DFT results

formula, system, functional, remark, result
*CH2C → *CHC + *H on TaSi2(10-12) (Si-terminated), -, RPBE//rev-vdW-DF2, the surface itself rearranges, activation barrier relative to the adsorbed reactant 1.19 eV
CCN(ads) → CN(ads) + C(ads) on Si-terminated NiSi2(111), -, r²SCAN+rVV10//rev-vdW-DF2, the same calculation in rev-vdW-DF2 missed its lab check, activation barrier relative to the adsorbed reactant 2.31 eV
Al(CH3)3* dissociation into Al(CH3)2* and CH3* on the Al/Rh-terminated RhAl(110) surface, -, r²SCAN+rVV10//rev-vdW-DF2, the same calculation in rev-vdW-DF2 missed its lab check; the top lies below the separated reactants or products, activation barrier relative to the adsorbed reactant -0.03 eV; transition-state energy referenced to the vapour-phase reactant -1.70 eV
CH2C(O)CHC(CH2)O(ads) → CH2CCHC(CH2)O(ads) + O(ads) on Si-terminated PtSi(011) (axes b < a < c), -, optB88-vdW//rev-vdW-DF2, "the same calculation in rev-vdW-DF2 missed its lab check; the barrier may be too low, as DFT didn't follow the whole path", activation barrier relative to the adsorbed reactant 1.49 eV
the reaction SiCl(CH3)3* → Si(CH3)3* + Cl* on Mo(110), -, rev-vdW-DF2, this method missed its lab check, activation barrier relative to the adsorbed reactant 0.36 eV; transition-state energy referenced to the vapour-phase reactant -0.32 eV
reaction Ni(CH3C(CH2)CH3)(tmeda)Cl* → Ni(tmeda)Cl* + CH3C(CH2)CH3* on Al/Ni-terminated NiAl(110), tmeda: tetramethylethylenediamine, RPBE//rev-vdW-DF2, further bonds break past the saddle, activation barrier relative to the adsorbed reactant 0.86 eV
SiH2N(CH3)2(ads) → SiHN(CH3)2(ads) + H(ads) on Si-terminated IrSi(011) (axes b < a < c), -, RPBE//rev-vdW-DF2, -, activation barrier relative to the adsorbed reactant 0.44 eV
the reaction CH3CH(CH3)OH* → CH3CH(CH2)OH* + H* on Rh(111) precovered with 3.0 PF3 per nm², 1.01 nm² cell, r²SCAN+rVV10//rev-vdW-DF2, the same calculation in rev-vdW-DF2 missed its lab check on clean surfaces' barriers; the slab's lower magnetic state isn't used, "activation barrier relative to the adsorbed reactant 0.74 eV; transition-state energy relative to that on the clean surface, both referenced to the gas phase -0.05 eV"
decomposition of SiF3I* into SiF2I* and F* over Si/Ti-terminated TiSi2(131) in the C54 phase (lattice constants ordered a < b < c), -, rev-vdW-DF2, this method missed its lab check; DFT didn't follow the whole path, activation barrier relative to the adsorbed reactant 0.44 eV; transition-state energy referenced to the vapour-phase reactant -0.43 eV
reaction AlH(acac)* → Al(acac)* + H* on Al-terminated RuAl(100), acac: acetylacetonate, RPBE//rev-vdW-DF2, -, activation barrier relative to the adsorbed reactant 1.21 eV
the reaction CHC* → C2* + H* on Ru/Si-terminated CsCl-type RuSi(110), -, rev-vdW-DF2, this method missed its lab check; the surface itself rearranges, activation barrier relative to the adsorbed reactant 1.57 eV
the reaction Ru(C2H5)Cp(CO)* → Ru(C2H5)(CO)* + (Cp)* on Ru(10-11), -, optB88-vdW//rev-vdW-DF2, "the same calculation in rev-vdW-DF2 missed its lab check; a bond is so stretched that an adsorbate may be little more than its pieces; the barrier may be far too high, as the path may not begin at the reactant's lowest pose; the path may not begin at the reactant's pose", activation barrier relative to the adsorbed reactant 0.95 eV
the reaction C2H4* → 2 CH2* on Si-terminated Mo5Si3(110), -, r²SCAN+rVV10//rev-vdW-DF2, the same calculation in rev-vdW-DF2 missed its lab check, activation barrier relative to the adsorbed reactant 1.55 eV; transition-state energy referenced to the vapour-phase reactant -0.07 eV
the reaction Al(N(CH3)2)2* → Al(N(CH3)2)* + N(CH3)2* on Al/Co-terminated CoAl(110), -, optB88-vdW//rev-vdW-DF2, the same calculation in rev-vdW-DF2 missed its lab check, activation barrier relative to the adsorbed reactant 0.65 eV
surface reaction CH3I(a) → CH3(a) + I(a) on the Si termination of hexagonal MoSi2(10-11), -, r²SCAN+rVV10//rev-vdW-DF2, the same calculation in rev-vdW-DF2 missed its lab check, activation barrier relative to the adsorbed reactant 0.66 eV; transition-state energy referenced to the vapour-phase reactant 0.14 eV
"surface reaction CH3C(CH3)NH_ads → CH3C(CH3)N_ads + H_ads on TiN(100), N/Ti termination", -, optB88-vdW//rev-vdW-DF2, the same calculation in rev-vdW-DF2 missed its lab check, activation barrier relative to the adsorbed reactant 1.14 eV; transition-state energy referenced to the vapour-phase reactant 0.01 eV
bond scission in CHNH2* to give NH2* and CH* on a β-Mo2N(001) slab terminated by Mo and N atoms, -, RPBE//rev-vdW-DF2, -, activation barrier relative to the adsorbed reactant 0.47 eV
the reaction Co(cyclo[CCHCHCHCH])(CO)2* → Co(CO)2* + cyclo[CCHCHCHCH]* on Co(0001), -, optB88-vdW//rev-vdW-DF2, the same calculation in rev-vdW-DF2 missed its lab check, activation barrier relative to the adsorbed reactant 0.85 eV
decomposition of surface-bound CCHCHCHO to surface-bound CCHCHCO and hydrogen adatom on W(110), -, r²SCAN+rVV10//rev-vdW-DF2, the same calculation in rev-vdW-DF2 missed its lab check, activation barrier relative to the adsorbed reactant 0.27 eV
the reaction ZrCl4* → ZrCl3* + Cl* on Si-terminated ZrSi2(021) (axes c < a < b), -, RPBE//rev-vdW-DF2, "the barrier may be too low, as DFT didn't follow the whole path; the top lies below the separated reactants or products", activation barrier relative to the adsorbed reactant -0.02 eV; transition-state energy referenced to the vapour-phase reactant 0.00 eV
CH(ads) → C(ads) + H(ads) on Al3Sc(111) with Al/Sc termination, -, r²SCAN+rVV10//rev-vdW-DF2, the same calculation in rev-vdW-DF2 missed its lab check, activation barrier relative to the adsorbed reactant 1.56 eV
Ti(CH3CH(CH2)CH3)Br3* → Ti(CH3C(CH2)CH3)Br3* + H* on the Al-terminated Al3Ti(110) surface, -, RPBE//rev-vdW-DF2, further bonds break past the saddle, activation barrier relative to the adsorbed reactant 0.76 eV
"surface reaction CH3CC_ads → CH2CC_ads + H_ads on CoSi(100), Co/Si termination", -, rev-vdW-DF2, this method missed its lab check, activation barrier relative to the adsorbed reactant 0.91 eV
the reaction CH3NCH2* → CH3N* + CH2* on Ni/Si-terminated NiSi(111), -, RPBE//rev-vdW-DF2, -, activation barrier relative to the adsorbed reactant 1.16 eV; transition-state energy referenced to the vapour-phase reactant -0.32 eV
"surface reaction Hf(NH3)Cl4_ads → Hf(NH2)Cl4_ads + H_ads on HfN(100), Hf/N termination", -, rev-vdW-DF2, this method missed its lab check; the program warned about an electronic state; a much lower path may exist, activation barrier relative to the adsorbed reactant 1.67 eV
the reaction cyclo[CH(O)CHCH2CH2CHCH]* → cyclo[CH(O)CHCH2CHCHCH]* + H* on Ir(211), -, optB88-vdW//rev-vdW-DF2, the same calculation in rev-vdW-DF2 missed its lab check, activation barrier relative to the adsorbed reactant 0.36 eV
bond cleavage in C2H5* yielding C2H4* + H* on ε-TaN(10-11) terminated by N atoms, -, rev-vdW-DF2, this method missed its lab check, activation barrier relative to the adsorbed reactant 0.39 eV
CCCC* → CCC* + C* step on the Al-terminated (001) facet of θ-CuAl2, -, RPBE//rev-vdW-DF2, a much lower path may exist, activation barrier relative to the adsorbed reactant 1.53 eV
reaction iPr-amd* → CH3CH(CH3)NCCH3* + CH3CH(CH3)N* on Si-terminated CoSi2(111), "iPr-amd: N,N'-diisopropylacetamidinate", optB88-vdW//rev-vdW-DF2, the same calculation in rev-vdW-DF2 missed its lab check, activation barrier relative to the adsorbed reactant 0.92 eV